DFT results

Calculations on Hf3Ni2Si3 (Cmcm, No. 63) with r²SCAN yield an ε_1 at 633 nm of 5.6 and an imaginary part of the dielectric function at 633 nm of 18.